When the W adatom on Si/W-terminated C11b WSi2(103) (ideal cut) is calculated with RPBE + transition-state theory with r2SCAN vibrations (remark: the same calculation in r2SCAN missed its lab check on pure metals' adatoms; its lowest form is W on Si's site plus Si adatom; this ideal face wouldn't be stable in equilibrium; may not be converged with the cell's size), the log10 of the mass-transfer surface diffusivity δ_s·D_s in cm^3/s along [010] at 100 °C, stoichiometric composition is -36.9, the log10 of the mass-transfer surface diffusivity δ_s·D_s in cm^3/s along [010] at 300 °C, stoichiometric composition is -27.2 and the log10 of the mass-transfer surface diffusivity δ_s·D_s in cm^3/s along [010] at 400 °C, stoichiometric composition is -24.5.